Q: What does DFT-r2SCAN give for iridium monoboride (Cmcm)?
A: The principal component of the electric field gradient at the iridium site is 41.3 ×10²¹ V/m², the Ir quadrupolar asymmetry parameter η_Q is 0.06, the abs(C_Q) for Ir is 815 MHz and the frequency of the uppermost Ir NQR line is 408 MHz.

Task: estimate the DFT-r2SCAN result for DyPtGe₂ (Immm).
Answer: principal component of the electric field gradient at the platinum site 6.43 ×10²¹ V/m² and Pt quadrupolar asymmetry parameter η_Q 0.88

Q: What does DFT-r2SCAN give for IrAgB (Fdd2)?
A: The principal component of the electric field gradient at the iridium site is 9.50 ×10²¹ V/m², the Ir quadrupolar asymmetry parameter η_Q is 0.14, the abs(C_Q) for Ir is 188 MHz and the frequency of the uppermost Ir NQR line is 94.1 MHz.

Task: estimate the DFT-r2SCAN result for HoAuGe (P63mc).
Answer: principal component of the electric field gradient at the gold site 15.9 ×10²¹ V/m², Au quadrupolar asymmetry parameter η_Q 0.00, abs(C_Q) for Au 210 MHz and frequency of the uppermost Au NQR line 105 MHz

Task: estimate the DFT-r2SCAN result for La₄Ag₃Au (Pmm2).
Answer: principal component of the electric field gradient at the gold site 18.1 ×10²¹ V/m², Au quadrupolar asymmetry parameter η_Q 0.10, abs(C_Q) for Au 239 MHz and frequency of the uppermost Au NQR line 120 MHz

Task: estimate the r²SCAN+rVV10 result for Na2SrOsCl8 (P2/m).
Answer: principal component of the electric field gradient at the osmium site 30.4 ×10²¹ V/m², Os quadrupolar asymmetry parameter η_Q 0.06, abs(C_Q) for Os 631 MHz and frequency of the uppermost Os NQR line 316 MHz

Task: estimate the DFT-r2SCAN result for Ca₅Au₂Ge₂ (Cmce).
Answer: principal component of the electric field gradient at the gold site -6.57 ×10²¹ V/m², Au quadrupolar asymmetry parameter η_Q 0.82, abs(C_Q) for Au 86.9 MHz and frequency of the uppermost Au NQR line 48.0 MHz

Task: estimate the r²SCAN+rVV10 result for ZnAu2SiTe4 (I-42m).
Answer: principal component of the electric field gradient at the gold site -4.83 ×10²¹ V/m², Au quadrupolar asymmetry parameter η_Q 0.00, abs(C_Q) for Au 63.9 MHz and frequency of the uppermost Au NQR line 32.0 MHz

Task: estimate the DFT-r2SCAN result for WPdPt (Imm2).
Answer: principal component of the electric field gradient at the platinum site -3.54 ×10²¹ V/m² and Pt quadrupolar asymmetry parameter η_Q 0.64

Task: estimate the r²SCAN+rVV10 result for Pb₂HgO₂Br₂ (C2/m).
Answer: principal component of the electric field gradient at the mercury site -56.6 ×10²¹ V/m², Hg quadrupolar asymmetry parameter η_Q 0.19, abs(C_Q) for Hg 530 MHz and frequency of the uppermost Hg NQR line 266 MHz

Q: What does r²SCAN+U give for AcNiOsO6 (P312)?
A: The principal component of the electric field gradient at the osmium site is -31.9 ×10²¹ V/m², the Os quadrupolar asymmetry parameter η_Q is 0.00, the abs(C_Q) for Os is 663 MHz and the frequency of the uppermost Os NQR line is 332 MHz.

Q: What does r²SCAN+rVV10 give for SrAuBi2 (Cmcm)?
A: The principal component of the electric field gradient at the gold site is 14.0 ×10²¹ V/m², the Au quadrupolar asymmetry parameter η_Q is 0.02, the abs(C_Q) for Au is 186 MHz and the frequency of the uppermost Au NQR line is 92.8 MHz.

Q: What does DFT-r2SCAN give for La₁₂InGe₅ (Immm)?
A: The principal component of the electric field gradient at the indium site is -7.40 ×10²¹ V/m², the In quadrupolar asymmetry parameter η_Q is 0.85, the abs(C_Q) for In is 138 MHz and the frequency of the uppermost In NQR line is 21.6 MHz.

Q: What does DFT-r2SCAN give for PtZn₈Ga₂ (C2/m)?
A: The principal component of the electric field gradient at the platinum site is 6.04 ×10²¹ V/m² and the Pt quadrupolar asymmetry parameter η_Q is 0.70.

Q: What does DFT-r2SCAN give for Ta2AuC (R-3m)?
A: The principal component of the electric field gradient at the gold site is -36.3 ×10²¹ V/m² and the Au quadrupolar asymmetry parameter η_Q is 0.00.

Task: estimate the DFT-r2SCAN result for Zr₂AgAu (P4mm).
Answer: principal component of the electric field gradient at the gold site -17.9 ×10²¹ V/m², Au quadrupolar asymmetry parameter η_Q 0.00, abs(C_Q) for Au 237 MHz and frequency of the uppermost Au NQR line 118 MHz

Q: What does DFT-r2SCAN give for IrZn (P6̄m2)?
A: The principal component of the electric field gradient at the iridium site is 2.20 ×10²¹ V/m², the Ir quadrupolar asymmetry parameter η_Q is 0.00, the abs(C_Q) for Ir is 43.5 MHz and the frequency of the uppermost Ir NQR line is 21.7 MHz.

Q: What does DFT-r2SCAN give for Rh₂IrTe₆ (C2/m)?
A: The principal component of the electric field gradient at the iridium site is 8.73 ×10²¹ V/m², the Ir quadrupolar asymmetry parameter η_Q is 0.35, the abs(C_Q) for Ir is 172 MHz and the frequency of the uppermost Ir NQR line is 87.9 MHz.

Task: estimate the DFT-r2SCAN result for MgHfPt₄Zn₂ (P4/mmm).
Answer: principal component of the electric field gradient at the hafnium site 3.20 ×10²¹ V/m²

Task: estimate the DFT-r2SCAN result for SrHgO₂ (R3̄m).
Answer: principal component of the electric field gradient at the mercury site -78.4 ×10²¹ V/m² and Hg quadrupolar asymmetry parameter η_Q 0.00

Task: estimate the r²SCAN+rVV10 result for Hg₆TiAs₄Cl₇ (Pa3̄).
Answer: principal component of the electric field gradient at the mercury site -64.7 ×10²¹ V/m², Hg quadrupolar asymmetry parameter η_Q 0.10, abs(C_Q) for Hg 606 MHz and frequency of the uppermost Hg NQR line 303 MHz

Q: What does DFT-r2SCAN give for GdOs₂B₂ (Fddd)?
A: The principal component of the electric field gradient at the osmium site is 32.1 ×10²¹ V/m² and the Os quadrupolar asymmetry parameter η_Q is 0.65.

Task: estimate the r²SCAN+rVV10 result for AuSCl₅ (P2₁/c).
Answer: principal component of the electric field gradient at the gold site 8.85 ×10²¹ V/m², Au quadrupolar asymmetry parameter η_Q 0.80, abs(C_Q) for Au 117 MHz and frequency of the uppermost Au NQR line 64.6 MHz

Task: estimate the DFT-r2SCAN result for MgTiPt (P3̄m1).
Answer: principal component of the electric field gradient at the platinum site 11.8 ×10²¹ V/m² and Pt quadrupolar asymmetry parameter η_Q 0.00